Calculated properties

Formula; Symmetry; Functional; Result
Pd₁₅Mn₄Sc; P4/mmm; DFT (r2SCAN); "mean net atomic charge of Sc from Bader analysis 1.67 e; mean net atomic charge of Mn from Bader analysis 0.97 e; mean net atomic charge of Pd from Bader analysis -0.37 e"
Pt₇Sc₄Si₂; Pbam; DFT (r2SCAN); "mean net atomic charge of Sc from Bader analysis 1.69 e; mean net atomic charge of Pt from Bader analysis -1.27 e; mean net atomic charge of Si from Bader analysis 1.08 e"
OsNiRaO₆; P312; r2SCAN+U; "mean net atomic charge of Ra from Bader analysis 1.76 e; mean net atomic charge of Ni from Bader analysis 1.40 e; mean net atomic charge of Os from Bader analysis 2.92 e; mean net atomic charge of O from Bader analysis -1.01 e"
Pt₃YSi; I4mm; DFT (r2SCAN); "mean net atomic charge of Y from Bader analysis 1.89 e; mean net atomic charge of Pt from Bader analysis -1.18 e; mean net atomic charge of Si from Bader analysis 1.64 e"
Sc2TaRh3; Cmmm; DFT (r2SCAN); "mean net atomic charge of Sc from Bader analysis 1.58 e; mean net atomic charge of Ta from Bader analysis 1.30 e; mean net atomic charge of Rh from Bader analysis -1.48 e"
Ag₄Pd₂Sr₃; C2/m; DFT (r2SCAN); "mean net atomic charge of Sr from Bader analysis 1.40 e; mean net atomic charge of Pd from Bader analysis -0.95 e; mean net atomic charge of Ag from Bader analysis -0.58 e"
In₂BaO₄; P2₁/c; DFT (r2SCAN); "mean net atomic charge of Ba from Bader analysis 1.57 e; mean net atomic charge of In from Bader analysis 1.91 e; mean net atomic charge of O from Bader analysis -1.35 e"
InLaGe; P3m1; DFT (r2SCAN); "mean net atomic charge of La from Bader analysis 1.44 e; mean net atomic charge of In from Bader analysis -0.37 e; mean net atomic charge of Ge from Bader analysis -1.08 e"
C₁₀H₂₀O₆; P2₁; r2SCAN+rVV10; "mean net atomic charge of C from Bader analysis 0.39 e; mean net atomic charge of H from Bader analysis 0.16 e; mean net atomic charge of O from Bader analysis -1.16 e"
GaY₄Si₃; Pmm2; DFT (r2SCAN); "mean net atomic charge of Y from Bader analysis 1.53 e; mean net atomic charge of Ga from Bader analysis -1.37 e; mean net atomic charge of Si from Bader analysis -1.58 e"
YPtZn3; P21/m; DFT (r2SCAN); "mean net atomic charge of Y from Bader analysis 1.75 e; mean net atomic charge of Pt from Bader analysis -1.50 e; mean net atomic charge of Zn from Bader analysis -0.08 e"
InBiS₂; C2/c; r2SCAN+rVV10; "mean net atomic charge of Bi from Bader analysis 0.53 e; mean net atomic charge of In from Bader analysis 1.43 e; mean net atomic charge of S from Bader analysis -0.98 e"
UCdRb₂Te₄; P2/m; r2SCAN+rVV10; "mean net atomic charge of Rb from Bader analysis 0.77 e; mean net atomic charge of Cd from Bader analysis 0.73 e; mean net atomic charge of U from Bader analysis 1.79 e; mean net atomic charge of Te from Bader analysis -1.02 e"
GdHSe; P6̄m2; DFT (r2SCAN); "mean net atomic charge of Gd from Bader analysis 1.82 e; mean net atomic charge of H from Bader analysis -0.61 e; mean net atomic charge of Se from Bader analysis -1.21 e"
AlNi₃Ti₂; P4/mmm; DFT (r2SCAN); "mean net atomic charge of Ti from Bader analysis 1.36 e; mean net atomic charge of Ni from Bader analysis -1.44 e; mean net atomic charge of Al from Bader analysis 1.60 e"
Sc₂₀O₁₉; I4/m; DFT (r2SCAN); "mean net atomic charge of Sc from Bader analysis 1.51 e; mean net atomic charge of O from Bader analysis -1.59 e"
Nd₃Li₄Ge₄; Immm; DFT (r2SCAN); "mean net atomic charge of Li from Bader analysis 0.83 e; mean net atomic charge of Nd from Bader analysis 1.42 e; mean net atomic charge of Ge from Bader analysis -1.90 e"
Cu₂PdHf; Pmmn; DFT (r2SCAN); "mean net atomic charge of Hf from Bader analysis 1.72 e; mean net atomic charge of Pd from Bader analysis -0.99 e; mean net atomic charge of Cu from Bader analysis -0.36 e"
PtBaGe₂; Cmcm; DFT (r2SCAN); "mean net atomic charge of Ba from Bader analysis 1.25 e; mean net atomic charge of Pt from Bader analysis -1.17 e; mean net atomic charge of Ge from Bader analysis -0.04 e"
Eu₂TeBr₂; R3̄m; r2SCAN+rVV10; "mean net atomic charge of Eu from Bader analysis 1.47 e; mean net atomic charge of Te from Bader analysis -1.39 e; mean net atomic charge of Br from Bader analysis -0.77 e"
AgLa₆Te₅; C2/m; r2SCAN+rVV10; "mean net atomic charge of Ag from Bader analysis -1.71 e; mean net atomic charge of La from Bader analysis 1.49 e; mean net atomic charge of Te from Bader analysis -1.45 e"
TcNaKBr₆; P3̄1c; r2SCAN+rVV10; "mean net atomic charge of K from Bader analysis 0.85 e; mean net atomic charge of Na from Bader analysis 0.87 e; mean net atomic charge of Tc from Bader analysis 1.46 e; mean net atomic charge of Br from Bader analysis -0.53 e"
Sn₃CoCa; I4mm; DFT (r2SCAN); "mean net atomic charge of Ca from Bader analysis 1.40 e; mean net atomic charge of Co from Bader analysis -0.61 e; mean net atomic charge of Sn from Bader analysis -0.26 e"
ordered K₀.₅Na₀.₅AsO₃; C2/c; DFT (r2SCAN); "mean net atomic charge of K from Bader analysis 0.87 e; mean net atomic charge of Na from Bader analysis 0.91 e; mean net atomic charge of As from Bader analysis 2.77 e; mean net atomic charge of O from Bader analysis -1.22 e"